{"formula": "missing oxygen atom in amorphous In-Sn oxide with an In-to-Sn atomic ratio of 1:1", "case": "Fermi energy at E_C, chemical potential set by ½O2", "xc": "HISS", "remark": "a learned potential made the glass; not checked against measurements; some of its traps are shallow in r2SCAN, and may ionise in a larger cell", "standard deviation of the defect formation energy across sites (q = 0) [eV]": 0.59}
{"formula": "chlorine interstitial (Cl_i) in amorphous Ga-Zn oxide with Ga:Zn = 2:1", "case": "Fermi energy at E_C, chemical potential set by ½Cl2", "xc": "DD-PBE0", "remark": "a learned potential made the glass; not checked against measurements", "standard deviation of the defect formation energy across sites (q = -1) [eV]": 0.50}
{"formula": "vacant O site in amorphous SnO2", "case": "Fermi energy at E_C, chemical potential set by ½O2", "xc": "HISS", "remark": "a learned potential made the glass; not checked against measurements", "standard deviation of the defect formation energy across sites (q = +2) [eV]": 0.63}
{"formula": "interstitial H in amorphous In-W-Zn oxide (In:W:Zn = 3:1:2)", "case": "Fermi level at the conduction band minimum, against ½H2", "xc": "HSE06 (relaxed in HSE06)", "remark": "a learned potential made the glass; not checked against measurements; single trapped electrons weren't searched, and may be lower in hybrids", "standard deviation of the defect formation energy across sites (q = +1) [eV]": 0.20, "standard deviation of the defect formation energy across sites (q = -1) [eV]": 0.48, "width (standard deviation) of the distribution of formation energies over sites for charge -1 (hydride centers only at -1) [eV]": 0.39}
{"formula": "F on O's site in amorphous In-Ga-Zn oxide (In:Ga:Zn = 2:3:1)", "case": "Fermi level at the conduction band minimum, against ½F2 and ½O2", "xc": "HSE06 (relaxed in HSE06)", "remark": "a learned potential made the glass; not checked against measurements", "standard deviation of the defect formation energy across sites (q = +1) [eV]": 0.41}
{"formula": "missing oxygen atom in amorphous In-Si oxide with an In-to-Si atomic ratio of 5:1", "case": "Fermi energy at E_C, chemical potential set by ½O2", "xc": "hybrid DFT (HSE06)", "remark": "a learned potential made the glass; not checked against measurements", "standard deviation of the defect formation energy across sites (q = +2) [eV]": 0.79}
{"formula": "missing oxygen atom in amorphous In-Sc oxide with an In-to-Sc atomic ratio of 5:1", "case": "Fermi energy at E_C, chemical potential set by ½O2", "xc": "DD-PBE0", "remark": "a learned potential made the glass; not checked against measurements", "standard deviation of the defect formation energy across sites (q = +2) [eV]": 0.71}
{"formula": "F on O's site in amorphous Ga-Zn oxide (Ga:Zn = 1:2)", "case": "Fermi level at the conduction band minimum, against ½F2 and ½O2", "xc": "hybrid DFT (HSE06)", "remark": "a learned potential made the glass; not checked against measurements; some of its traps are shallow in r2SCAN, and may ionise in a larger cell", "standard deviation of the defect formation energy across sites (q = -1) [eV]": 0.45}
{"formula": "interstitial H atom in amorphous InGaSnZnO of composition In:Ga:Sn:Zn = 2:1:1:2", "case": "Fermi energy at E_C, chemical potential set by ½H2", "xc": "hybrid DFT (HSE06)", "remark": "a learned potential made the glass; not checked against measurements", "standard deviation of the defect formation energy across sites (q = +1) [eV]": 0.23, "width (standard deviation) of the distribution of formation energies over sites for charge -1 (hydride centers only at -1) [eV]": 0.29}
{"formula": "V_O filled by one H in amorphous In-Ti-O, In:Ti = 5:1", "case": "E_F − E_CBM = 0, vs. ½O2 and ½H2", "xc": "HISS", "remark": "a learned potential made the glass; not checked against measurements; single trapped electrons weren't searched, and may be lower in hybrids; some of its traps are shallow in r2SCAN, and may ionise in a larger cell; at some sites another trap is over 1 eV lower", "standard deviation of the defect formation energy across sites (q = -1) [eV]": 0.82}
{"formula": "O-site F in amorphous Ga-Zn mixed oxide ([Ga]:[Zn] = 1:1)", "case": "E_F − E_CBM = 0, vs. ½F2 and ½O2", "xc": "DD-PBE0", "remark": "a learned potential made the glass; not checked against measurements; some of its traps are shallow in r2SCAN, and may ionise in a larger cell", "standard deviation of the defect formation energy across sites (q = -1) [eV]": 0.38}
{"formula": "interstitial H in amorphous In-La oxide (In:La = 5:1)", "case": "Fermi level at the conduction band minimum, against ½H2", "xc": "HSE06 (relaxed in HSE06)", "remark": "a learned potential made the glass; not checked against measurements", "standard deviation of the defect formation energy across sites (q = +1) [eV]": 0.31, "width (standard deviation) of the distribution of formation energies over sites for charge -1 (hydride centers only at -1) [eV]": 0.35}